First-principles data

- initially bare InP(110), after adsorbing 12.2 I per nm², 1.47 nm² cell: r²SCAN+rVV10 (remark: a lower structure may exist; a rebuilt layer, which a real surface needn't reach; from a provisional projection) bond-averaged I–In ICOHP for added I with 2-fold In coordination and at least one bonded In more than 0.6 Å above it -3.11 eV, avg. I-In ICOBI bond order (added I bonded to 2 In, ≥1 of them over 0.6 Å above it) 0.56